DFT results

| Crystal | Symmetry | Method | ΔEf [eV atom⁻¹] |
|---|---|---|---|
| monoclinic Sc₃Hf₂NbN₆ | C2/m | r²SCAN | -2.0 |
| Na2NiZr(P2O7)2 | P1 | r2SCAN+U | -2.6 |